DFT results

3C-CSi (space group F-43m), N substitutional on C (N_{C}), charge +1, defect conc. 1E20 cm-3, w/o free-carrier scattering by HSE06 (partly with r²SCAN force constants) + T-matrix and Boltzmann transport (remark: the same calculation in r2SCAN missed its lab check on dopants that give free carriers; the defect's scattering is probably a little low; the change in the bonds probably reaches beyond the atoms calculated) → lattice thermal conductivity (LTC) at T = 200 K 953 W/(m K), lattice thermal conductivity (LTC) at T = 400 K 353 W/(m K), lattice thermal conductivity (LTC) at T = 600 K 216 W/(m K)